First-principles data

| Compound | Space group | System | Functional | Remark | Result |
|---|---|---|---|---|---|
| wurtzite MgTe | P63mc | Sb on Te's site | r2SCAN+rVV10 with HSE06 band edges | - | number of singly occupied orbitals in the +3 charge state 0.00; number of singly occupied orbitals in the +2 charge state 1; number of singly occupied orbitals in the +1 charge state 0.00; number of singly occupied orbitals in the 0 charge state 1; number of singly occupied orbitals in the -1 charge state 0.00 |
| In$_2$HfF$_6$ | C2/m, no. 12 | - | r2SCAN+rVV10 | - | nearest-neighbour Hf–F distance 1.99 Å; nearest-neighbour In–F distance 2.50 Å |
| AgCoS2 | R-3m | (01-15) surface, ending in half a plane of Ag over S, from the bulk band edges | HSE06 | - | ionization energy 5.6 eV |
| BaSr$_3$Bi$_2$O | I4mm, no. 107 | (107)-oriented surface, top layer Bi, then Ba, Sr, O (out of SrO) and Sr | r2SCAN+rVV10 | - | electron work function 2.8 eV |
| C$_{12}$H$_{24}$MgO$_2$ | P-1, no. 2 | (010)-oriented surface, top layer H (out of H$_2$C), then H (out of 4 H), H, half a layer of C, half a layer of C, 3 H (out of 4 H), H, HC (out of H$_2$C) and H$_2$C, from the bulk band edges | r2SCAN+rVV10 | - | ionization energy 3.5 eV |
| sapphire (alumina) | - | pair made of Mg at the Al position and Mg at the Al position | HSE06 | shallow levels aren't counted | minimum stable charge -2 e |
| 2H-WS2 | P63/mmc | V on W's site | HSE06 | - | ZPL (e⁻ capture at q = 0) 1.35 eV; reorganization energy for electron capture by the q = 0 defect 0.01 eV; luminescence peak if a centre of charge 0 captures an electron radiatively 1.34 eV; emission FWHM at 300 K for electron capture in charge state 0 0.05 eV |
| MoIr$_3$ | P6$_3$/mmc, no. 194 | Ir vacancy diffusion, path: the easiest that leads in all three directions | r2SCAN on a learned potential's paths | - | energy barrier for 3D migration 3.29 eV |
| MgZnRhO$_4$ | Imma, no. 74 | (101)-oriented surface, top layer Mg, then Zn and, on the other side, top layer Zn, then 4 O | r²SCAN | - | average surface energy 1.36 J/m^2; mean tensile surface stress averaged over in-plane directions -1.6 N/m |
| cubic SrNbO$_3$ | - | (210)-oriented surface, top layer half a layer of NbO$_2$, then SrO | r²SCAN | - | electron work function 3.1 eV |
| AgCuAl$_2$S$_4$ | I-42m, no. 121 | Cu antisite on the Al site | r2SCAN with HSE06 band edges | - | number of singly occupied orbitals in the +2 charge state 4; number of singly occupied orbitals in the 0 charge state 2; number of singly occupied orbitals in the -1 charge state 1; number of singly occupied orbitals in the -2 charge state 0.00 |
| SrAuSi3 | I4mm | (001) surface, ending in Sr over Si | r²SCAN | - | electron work function 2.1 eV |